When 1T-NbSe2 (P-3m1) is calculated with r²SCAN+D3(BJ), the a-axis length is 3.483 Å and the unit-cell edge length c is 6.248 Å. In experiments on it, a = 3.53, c = 6.29 Å (1T). We ran r²SCAN on Sb substituting for Te (site 4 of 6) in Zn7SeTe6 (R3m) (1 in 18) and found that its a-axis length is 4.275 Å, its unit-cell edge length c is 73.42 Å, its average distance from the impurity site to the 4 nearest atoms is 2.583 Å and its volume change per atom is -0.168 %. When RaGa2SiSe6 (P1) is calculated with HSE06, the a-axis length is 6.541 Å, the unit-cell parameter b is 6.612 Å and the unit-cell edge length c is 6.777 Å. When Nb substituting for Ti (site 2 of 3) in Ti5Cu3 (P4/mmm) (1 in 20) is calculated with r²SCAN, the a-axis length is 2.902 Å, the unit-cell edge length c is 14.25 Å, the average distance from the impurity site to the 12 nearest atoms is 2.826 Å and the volume change per atom is 0.381 %. We ran r²SCAN on Co substituting for Pt (site 2 of 4) in Zr2Pt9Sn (P4/mmm) (1 in 18) and found that its a-axis length is 4.008 Å, its unit-cell edge length c is 12.06 Å, its average distance from the impurity site to the 12 nearest atoms is 2.811 Å and its volume change per atom is -0.871 %. When a Cl atom occupying a Se lattice site (Cl_Se) (site 2 of 2) in trigonal ordered HgS0.75Se0.25 (P3m1) (1-in-6 replacement) is calculated with r²SCAN, the a-axis length is 4.256 Å, the unit-cell edge length c is 27.69 Å, the average distance from the impurity site to the 4 nearest atoms is 2.936 Å and the volume change per atom is 0.866 %. We ran HSE06 on a 2D form of InSbSeTe2 and found that its a-axis length is 4.191 Å and its vertical distance between the top and bottom atoms is 6.726 Å. We ran r²SCAN on an Ir atom occupying a Rh lattice site (Ir_Rh) in triclinic CrRh2Se4 (P-1) (1-in-8 replacement) and found that its a-axis length is 3.678 Å, its unit-cell parameter b is 6.518 Å, its unit-cell edge length c is 6.692 Å, its average distance from the impurity site to the 7 nearest atoms is 2.578 Å and its volume change per atom is 0.264 %.